DFT results

[DFT-PBE] CuSbTe2 (R3m): D_calc = 5.614 g cm⁻³, avg. NN distance r_NN = 2.708 Å, unit-cell parameter a = 4.417 Å, lattice parameter c = 23.13 Å, average distance from the Te site to its first coordination shell = 2.599 Å